When CH3CH(CH3)OH(ads) on Ir(111) is calculated with rev-vdW-DF2, the shortest interfacial O–Ir bond, adsorbate O to surface Ir is 2.25 Å, the intra-adsorbate C–C bond length is 1.51 Å and the length of the C–O bond in the adsorbed state is 1.48 Å.